Relaxed structures from a DFT study of the aqueous equilibrium [Ru(C2O4)2(H2O)2]⁻ + C2O4²⁻ ⇌ [Ru(C2O4)3]³⁻ + 2 H2O; ligand, in any protonation state: oxalate

They can include metastable forms and fragments. Learned potentials proposed many of the starting structures.

A dissolved species (6 C, 12 O and 1 Ru atoms, charge -3, doublet), relaxed in B3LYP-D4 in a continuum of water:
19
pbc="F F F"
Ru 0.004 0.002 0.001
O 0.714 1.101 1.577
C 1.018 0.424 2.631
O 1.502 0.895 3.659
C 0.712 -1.104 2.531
O 0.282 -1.489 1.379
O 0.893 -1.839 3.501
O -0.326 1.571 -1.276
C -1.447 2.187 -1.116
O -1.807 3.177 -1.75
C -2.376 1.57 -0.022
O -1.857 0.585 0.629
O -3.5 2.03 0.17
O -0.617 -1.19 -1.544
C 0.324 -1.746 -2.227
O 0.153 -2.536 -3.155
C 1.767 -1.332 -1.799
O 1.819 -0.569 -0.761
O 2.743 -1.736 -2.429

A dissolved species (6 C, 2 H, 13 O and 1 Ru atoms, charge -3, doublet), relaxed in B3LYP-D4 in a continuum of water:
22
pbc="F F F"
Ru -0.242 -0.047 0.399
O -0.582 1.94 0.568
C -0.737 2.569 -0.555
O -0.859 3.786 -0.658
C -0.783 1.653 -1.817
O -0.605 0.403 -1.579
O -0.984 2.144 -2.928
O 1.65 -1.896 -1.867
C 2.072 -0.734 -2.154
O 2.232 -0.276 -3.301
C 2.506 0.177 -0.969
O 1.732 0.298 0.053
O 3.616 0.722 -1.035
O -2.177 -0.351 0.938
C -2.361 -0.665 2.18
O -3.451 -0.933 2.678
C -1.066 -0.676 3.054
O 0.019 -0.423 2.413
O -1.14 -0.918 4.259
O 0.049 -2.071 0.091
H 0.352 -2.563 0.872
H 0.76 -2.139 -0.641

A dissolved species (6 C, 12 O and 1 Ru atoms, charge -3, doublet), relaxed in B3LYP-D4 in a continuum of water:
19
pbc="F F F"
Ru 0.009 0.005 0.003
O 0.345 1.801 -0.926
C 0.689 1.726 -2.166
O 0.874 2.69 -2.908
C 0.882 0.271 -2.699
O 0.586 -0.653 -1.85
O 1.281 0.077 -3.846
O -1.905 -0.27 -0.672
C -2.469 -1.369 -0.302
O -3.625 -1.694 -0.566
C -1.553 -2.318 0.534
O -0.39 -1.833 0.811
O -1.959 -3.425 0.883
O -0.475 0.752 1.848
C 0.524 1.022 2.616
O 0.44 1.515 3.74
C 1.92 0.663 2.014
O 1.884 0.23 0.801
O 2.942 0.809 2.684

A dissolved species (6 C, 12 O and 1 Ru atoms, charge -3, quartet), relaxed in B3LYP-D4 in a continuum of water:
19
pbc="F F F"
Ru 0.022 0.133 -0.215
O 1.082 1.692 -0.975
C 0.771 2.02 -2.194
O 1.317 2.904 -2.839
C -0.397 1.188 -2.813
O -0.848 0.238 -2.049
O -0.817 1.441 -3.933
O 1.472 -1.652 -0.557
C 2.219 -1.9 0.444
O 3.056 -2.807 0.53
C 2.029 -0.936 1.666
O 1.181 0.018 1.489
O 2.678 -1.107 2.699
O -3.284 0.927 2.403
C -2.377 0.559 1.645
O -1.507 1.304 1.089
C -2.253 -0.968 1.311
O -1.323 -1.275 0.473
O -3.022 -1.781 1.825

A dissolved species (6 C, 2 H, 13 O and 1 Ru atoms, charge -3, quartet), relaxed in B3LYP-D4 in a continuum of water:
22
pbc="F F F"
Ru 0.096 -0.345 0.176
O 1.246 -2.009 -0.884
C 0.567 -3.066 -1.11
O 0.966 -4.081 -1.689
C -0.907 -3.022 -0.579
O -1.249 -1.913 -0.027
O -1.642 -4.003 -0.706
O -1.287 2.887 -0.337
C -0.494 2.757 -1.313
O 0.371 3.577 -1.685
C -0.653 1.478 -2.181
O -0.63 0.317 -1.61
O -0.844 1.612 -3.394
O 0.737 -0.904 2.022
C 1.614 -0.105 2.552
O 2.136 -0.268 3.645
C 1.982 1.134 1.674
O 1.351 1.2 0.538
O 2.802 1.953 2.062
O -1.801 0.823 1.233
H -1.75 1.621 0.634
H -2.612 0.357 0.978

A dissolved species (6 C, 12 O and 1 Ru atoms, charge -3, quartet), relaxed in B3LYP-D4 in a continuum of water:
19
pbc="F F F"
Ru 0.12 0.225 0.01
O 0.376 1.757 1.321
C 1.212 2.674 0.932
O 1.526 3.656 1.589
C 1.814 2.443 -0.492
O 1.435 1.341 -1.067
O 2.581 3.259 -0.983
O 1.584 -1.357 0.877
C 1.032 -2.173 1.684
O 1.582 -3.116 2.267
C -0.495 -1.922 1.94
O -0.99 -0.89 1.348
O -1.134 -2.676 2.674
O -1.92 0.821 -0.934
C -2.298 0.036 -1.864
O -3.355 0.11 -2.504
C -1.297 -1.123 -2.201
O -0.195 -1.111 -1.532
O -1.577 -1.955 -3.063

A dissolved species (6 C, 2 H, 13 O and 1 Ru atoms, charge -3, quartet), relaxed in B3LYP-D4 in a continuum of water:
22
pbc="F F F"
Ru -0.348 0.4 -0.292
O 1.373 -0.093 0.735
C 1.626 0.381 1.903
O 2.645 0.142 2.552
C 0.518 1.323 2.484
O -0.469 1.528 1.701
O 0.664 1.796 3.616
O -1.96 0.953 -1.391
C -1.781 2.014 -2.122
O -2.644 2.539 -2.81
C -0.334 2.605 -2.071
O 0.493 1.944 -1.32
O -0.051 3.608 -2.71
O -1.403 -1.164 0.464
C -1.065 -2.28 1.034
O -1.872 -2.947 1.688
C 0.372 -2.84 0.86
O 0.996 -3.107 1.907
O 0.76 -3.042 -0.326
O 0.489 -1.075 -2.076
H 1.387 -0.799 -2.32
H 0.604 -1.886 -1.505

A dissolved species (6 C, 2 H, 13 O and 1 Ru atoms, charge -3, quartet), relaxed in B3LYP-D4 in a continuum of water:
22
pbc="F F F"
Ru 0.368 -0.403 -0.073
O 1.017 1.491 0.509
C 2.178 1.683 1.022
O 2.612 2.776 1.394
C 3.066 0.397 1.159
O 2.524 -0.678 0.74
O 4.198 0.504 1.647
O 1.099 -0.314 -1.997
C 0.947 -1.409 -2.67
O 1.323 -1.585 -3.823
C 0.217 -2.562 -1.901
O -0.136 -2.276 -0.683
O 0.015 -3.639 -2.446
O -1.572 0.677 -0.902
C -2.708 0.755 -0.343
O -3.757 0.193 -0.702
C -2.809 1.691 0.888
O -3.552 2.666 0.854
O -2.089 1.407 1.943
O -0.541 -0.53 1.692
H -1.467 0.561 1.845
H -0.933 -1.404 1.849

A dissolved species (6 C, 12 O and 1 Ru atoms, charge -3, quartet), relaxed in B3LYP-D4 in a continuum of water:
19
pbc="F F F"
Ru -0.02 -0.051 0.253
O -0.888 -1.999 -0.672
C -0.176 -2.474 -1.614
O -0.432 -3.474 -2.299
C 1.15 -1.688 -1.904
O 1.38 -0.691 -1.121
O 1.897 -2.043 -2.816
O -1.124 0.942 -1.184
C -0.788 2.113 -1.603
O -1.35 2.711 -2.522
C 0.41 2.78 -0.842
O 0.95 2.053 0.053
O 0.74 3.932 -1.152
O 1.032 -0.758 1.842
C 0.411 -0.688 2.982
O 0.859 -1.089 4.046
C -1.002 -0.025 2.912
O -1.385 0.305 1.715
O -1.663 0.143 3.927

A dissolved species with 12 outer waters (6 C, 24 H, 24 O and 1 Ru atoms, charge -3, doublet), relaxed in B3LYP-D4 in a continuum of water:
55
pbc="F F F"
Ru -0.228 0.444 -0.217
O 0.35 1.056 1.65
C 0.199 0.19 2.586
O 0.56 0.341 3.755
C -0.502 -1.125 2.137
O -0.699 -1.218 0.869
O -0.809 -1.986 2.964
O 0.175 2.182 -1.217
C -0.746 3.081 -1.182
O -0.694 4.178 -1.736
C -2.003 2.672 -0.36
O -1.946 1.5 0.159
O -2.953 3.452 -0.239
O -0.757 -0.286 -2.053
C 0.145 -0.979 -2.653
O 0.007 -1.519 -3.752
C 1.492 -1.101 -1.883
O 1.488 -0.546 -0.72
O 2.452 -1.694 -2.373
O 4.512 -5.036 3.559
H 3.777 -4.406 3.358
H 4.204 -5.531 4.333
O 2.798 -2.909 -4.859
H 1.975 -2.856 -5.367
H 2.587 -2.462 -4.01
O 1.852 1.916 -3.509
H 1.318 1.856 -2.694
H 1.727 2.855 -3.761
O -2.456 -1.169 -5.011
H -2.416 -1.741 -5.792
H -1.587 -1.297 -4.564
O 0.141 -4.448 2.088
H -0.134 -5.174 2.668
H -0.385 -3.672 2.386
O -3.365 6.045 -1.217
H -4.229 6.24 -0.827
H -3.155 5.137 -0.908
O 1.181 4.656 -3.753
H 0.651 4.89 -4.531
H 0.523 4.523 -3.032
O 2.515 -3.252 2.94
H 1.711 -3.725 2.62
H 2.22 -2.765 3.748
O -4.907 3.043 1.714
H -5.693 2.662 1.293
H -4.264 3.169 0.978
O 1.728 -1.768 5.131
H 1.07 -2.245 5.66
H 1.223 -1.044 4.694
O -3.165 1.029 2.701
H -2.64 1.067 1.879
H -3.867 1.689 2.522
O 3.333 -1.096 1.351
H 2.993 -1.872 1.85
H 2.692 -0.949 0.628

A dissolved species with 12 outer waters (6 C, 24 H, 24 O and 1 Ru atoms, charge -3, doublet), relaxed in B3LYP-D4 in a continuum of water:
55
pbc="F F F"
Ru 0.454 0.523 -0.182
O 1.224 1.296 1.548
C 1.256 0.487 2.546
O 1.711 0.752 3.66
C 0.649 -0.915 2.258
O 0.289 -1.108 1.044
O 0.547 -1.752 3.162
O 0.542 2.241 -1.3
C -0.421 3.066 -1.117
O -0.516 4.171 -1.662
C -1.523 2.579 -0.131
O -1.282 1.429 0.395
O -2.512 3.274 0.098
O -0.249 -0.366 -1.89
C 0.617 -1.039 -2.552
O 0.374 -1.691 -3.574
C 2.063 -0.984 -1.98
O 2.171 -0.346 -0.869
O 2.99 -1.532 -2.578
O 0.979 -1.606 5.912
H 1.419 -0.773 6.136
H 0.87 -1.566 4.936
O -2.351 0.62 2.862
H -1.852 0.838 2.048
H -3.105 1.248 2.804
O -3.394 -1.896 2.192
H -2.677 -2.545 2.36
H -3.012 -1.024 2.444
O -2.409 6.208 -1.452
H -3.128 5.937 -0.862
H -1.802 5.436 -1.463
O -4.245 2.582 2.18
H -5.044 2.193 1.794
H -3.678 2.812 1.407
O -2.021 -3.196 -3.888
H -1.57 -4.06 -4.009
H -1.28 -2.569 -3.767
O 1.688 -3.899 -4.59
H 1.351 -3.061 -4.196
H 2.49 -4.106 -4.087
O 1.53 4.93 -3.406
H 1.268 5.804 -3.731
H 0.808 4.666 -2.793
O -1.3 -3.747 2.654
H -0.583 -3.099 2.845
H -1.439 -4.217 3.49
O 5.525 -1.318 -1.433
H 6.126 -1.708 -2.084
H 4.633 -1.391 -1.842
O -0.487 -5.55 -4.261
H -0.399 -6.029 -3.423
H 0.352 -5.033 -4.347
O 2.781 3.312 3.969
H 3.166 3.318 4.857
H 2.407 2.407 3.866
